First-principles data

According to r2SCAN meta-GGA, Ca2RhPd3Ge4 (space group P-4m2, #115) has an enthalpy of formation of -0.73 eV/atom. According to r2SCAN+D3(BJ)-ATM, strontium zinc tungstate (space group I4/m, #87) has an enthalpy of formation of -2.75 eV/atom. According to HSE06 hybrid DFT, SrTe3 (space group P-421m, #113) (remark: doubtful: it includes the strain energy of another functional's geometry) has an enthalpy of formation of -0.88 eV/atom. At the DFT (PBEsol) level, Ag5In (space group R32, #155) shows an enthalpy of formation of -0.05 eV/atom. At the r2SCAN meta-GGA level, Pd2Au3In8 (space group Cmmm, #65) shows an enthalpy of formation of -0.33 eV/atom. According to DFT (PBEsol), Al5P2Sb3 (space group R3m, #160) has an enthalpy of formation of -0.22 eV/atom. According to PET-MAD-S 1.6 (machine-learned potential), Ge2Mg2SeS2Te (space group Cm, #8) has an enthalpy of formation of -0.75 eV/atom. According to r2SCAN-L, UNi3Pt2 (space group Imm2, #44) (remark: doubtful: it includes the strain energy of another functional's geometry) has an enthalpy of formation of -0.36 eV/atom.